Computed values

- monoclinic Cs3Bi2UTe6 (#12): r2SCAN+rVV10 me* (DOS) 0.96 mₑ, effective density of states at the conduction band edge at 300 K 2.4e+19 per cm³, separation between the lowest conduction band and the next one of the same spin 0.20 eV, hole effective mass 38 mₑ, valence band DOS mass 14 mₑ, 300 K effective density of valence-band states NV 1.3e+21 per cm³
- orthorhombic RbLiUSe3 (#63): r2SCAN+rVV10 me* (DOS) 7.9 mₑ, effective density of states at the conduction band edge at 300 K 5.6e+20 per cm³, separation between the lowest conduction band and the next one of the same spin 0.00 eV, hole effective mass 7.7 mₑ, valence band DOS mass 8.0 mₑ, 300 K effective density of valence-band states NV 5.7e+20 per cm³
- orthorhombic Hg2BeTe3 (#36): r2SCAN+rVV10 me* (DOS) 0.081 mₑ, effective density of states at the conduction band edge at 300 K 5.8e+17 per cm³, energy difference between the first and second conduction bands 0.18 eV, hole effective mass 0.46 mₑ, valence band DOS mass 0.57 mₑ, 300 K effective density of valence-band states NV 1.1e+19 per cm³
- rhombohedral CsBe2UF8 (#155): r2SCAN+U me* (DOS) 1.1 mₑ, effective density of states at the conduction band edge at 300 K 2.8e+19 per cm³, separation between the lowest conduction band and the next one of the same spin 0.69 eV, energy of the opposite-spin conduction band minimum above the CBM 0.13 eV, valence band DOS mass 47 mₑ, 300 K effective density of valence-band states NV 8.2e+21 per cm³